DFT results

amorphous SiO₂ with 4.1×10¹⁴ OH/cm², reaction O-H* + Ge2H6 → O-GeH3* + GeH4, slab cell with a surface area of 1.45 nm² by rev-vdW-DF2//r2SCAN+rVV10 (remark: not checked against measurements; one patch of a glass that a learned potential made; the slab has a lower form) → reaction energy (from the separated reactants to the adsorbed products) -0.38 eV, reaction energy (from the separated reactants to the separated products) -0.07 eV, desorption energy of the gaseous product 0.31 eV
amorphous Al₂O₃ with 7.2×10¹⁴ OH/cm², reaction O-H* + MoO2Cl2 → O-MoO2Cl* + HCl at a full inhibitor layer of iodoethane (bound by EtI + H* → C2H5* + HI; 4.5 per nm²), slab cell with a surface area of 1.11 nm² by ωB97M-V//r2SCAN+rVV10 (remark: not checked against measurements; one patch of a glass that a learned potential made; the separated products may be too high; the slab has a lower form) → reaction energy (from the separated reactants to the separated products) -0.44 eV
clean (0001) facet of Co, reaction [C6H5N]H* + Hf(NMe2)4 → [C6H5N]Hf(NMe2)3* + HNMe2 (Hf(NMe2)4 = tetrakis(dimethylamido)hafnium) at a full inhibitor layer of aniline (bound by aniline → C6H6N* + ½ H2; 2.0 per nm²), slab cell with a surface area of 1.47 nm² by rev-vdW-DF2//r2SCAN+rVV10 (remark: not checked against measurements) → reaction energy (from the separated reactants to the adsorbed products) -0.63 eV
the reaction CH3NH2* → CH3* + NH2* on Hf/N-terminated HfN(100) by optB88-vdW//rev-vdW-DF2 (remark: not checked against measurements; the program warned about an electronic state) → reaction energy (each species adsorbed separately) -1.15 eV
the reaction RuOF4* + AlH3* → AlH3F* + RuOF3* on Ru(0001) by rev-vdW-DF2 (remark: this method puts whole depositions too far uphill) → reaction energy (each species adsorbed separately) -2.28 eV
reaction Al(CH3)2(Cp)* → Al(CH3)(Cp)* + CH3* on Al/Sc-terminated Al3Sc(111) by RPBE//rev-vdW-DF2 (remark: this method puts whole depositions too far uphill) → reaction energy (each species adsorbed separately) -0.07 eV
the reaction C2H6* → C2H5* + H* on Si-terminated CoSi2(111) by RPBE//rev-vdW-DF2 (remark: not checked against measurements) → reaction energy (each species adsorbed separately) 0.18 eV
reaction Cu(CH3N(CH3)CH2C(CH3)O)(dmap)* → Cu(dmap)* + CH3N(CH3)CH2C(CH3)O* on Al-terminated θ-CuAl2(001), dmap: 1-dimethylamino-2-propoxide by RPBE//rev-vdW-DF2 (remark: this method puts whole depositions too far uphill; a bond is so stretched that an adsorbate may be little more than its pieces) → reaction energy (each species adsorbed separately) -1.01 eV